Task: estimate the MS-PBEl result for Ni3Si4 in C2/m, #12 (remark: doubtful: it includes the strain energy of another functional's geometry).
Answer: formation energy from the elements -0.36 eV atom⁻¹